DFT results

| Compound | Space group | System | Method | Remark | Result |
|---|---|---|---|---|---|
| diffusion of the interstitial C along the coincidence interface of tetragonal WSi2(110) with Si-terminated 3C-SiC(111) | - | matched at 4:9 surface cells, rotated by 0.2°, SiC strained by -1.7% and -2.5% | RPBE | the same calculation in r2SCAN missed its lab check; an idealized interface | migration energy along [-111] 2.05 eV; in-plane diffusion barrier normal to [-111] 2.05 eV; lowest-direction migration energy relative to bulk 1.25 eV; migration barrier in the easiest direction minus the bulk's, plus the segregation energy -2.68 eV |
| diffusion of the pair of substitutional S and a vacancy on Ni sites along the (110) twin boundary in MnP-type NiSi | - | - | RPBE | not checked against measurements | migration energy along [001] 2.08 eV; migration energy along [1-10] 2.08 eV; lowest-direction migration energy relative to bulk 0.24 eV; migration barrier in the easiest direction minus the bulk's, plus the segregation energy -0.58 eV |
| tetragonal MoSi₂ | I4/mmm | migration of the Pd interstitial | r²SCAN | not checked against measurements | migration barrier within the (001) plane 3.01 eV; upper bound on the barrier to 3D long-range migration, Em 3.70 eV |
| rock-salt ZrN | - | Sn–vacancy pair moving on the Zr sublattice, path: the lowest for long-range travel | r²SCAN | not checked against measurements | activation energy for migration 3.82 eV |
| trigonal Nb₂N | P-31m | vacancy-mediated migration of Au, on Nb's site, paired with a vacancy of Nb | r²SCAN | not checked against measurements; activation energies built on it missed their lab check | migration barrier within the (001) plane 3.50 eV; upper bound on the barrier to 3D long-range migration, Em 3.77 eV; peak energy of the highest impurity–vacancy exchange step, measured from the most strongly bound impurity–vacancy pair 0.78 eV |
| cubic ZrC | Fm-3m | migration of the Ir interstitial | optB86b-vdW on r²SCAN geometries | not checked against measurements | activation energy for migration in three dimensions 1.63 eV; formation energy of the highest transition state for Ir migration, referenced to bulk Ir 8.68 eV; energy cost of the true interstitial over the most stable form, where it replaces a host atom on its site 0.88 eV; diffusion barrier between interstitial sites, excluding paths that rest on a host atom's site 0.76 eV |
| trigonal Ni₂Al₃ | P-3m1 | vacancy-mediated migration of Ru, on Al's site, paired with a vacancy of Al | RPBE on r²SCAN geometries | not checked against measurements; activation energies built on it missed their lab check | migration barrier within the (001) plane 1.33 eV; upper bound on the barrier to 3D long-range migration, Em 1.47 eV; peak energy of the highest impurity–vacancy exchange step, measured from the most strongly bound impurity–vacancy pair 1.35 eV |
| TaN | P-62m | Pd migration by the interstitial mechanism | optB86b-vdW on r²SCAN geometries | not checked against measurements | migration energy along [001] 3.01 eV; upper bound on the barrier to 3D long-range migration, Em 3.26 eV; energy cost of the true interstitial over the most stable form, where it replaces a host atom on its site 1.35 eV; diffusion barrier between interstitial sites, excluding paths that rest on a host atom's site 1.66 eV |